DFT results

| Compound | Symmetry | Case | Functional | Remark | Isotropic ¹⁷O hyperfine constant A_iso [MHz] | Anisotropic part b of the ¹⁷O hyperfine interaction (A∥ = a_iso + 2b) [MHz] | e²qQ/h for ¹⁷O [MHz] | ∫(ρ↑ − ρ↓) dV over the atom's Voronoi cell [electrons] |
|---|---|---|---|---|---|---|---|---|
| orthorhombic HfO2 (hafnium oxide) | Pca2_1 | Ti_{Hf}, charge +1, spin 1/2, about C1 symmetry, nucleus: O with 2 Hf at 2.13 to 2.26 Å, 1 Ti at 2.14 Å and 1 O at 2.29 Å, with the most spin | DD-PBE0 on HSE06 geometries | a lower, rearranged state exists; the electron may be partly the host's own | -54.2 | -90.9 | -8.85 | 0.580 |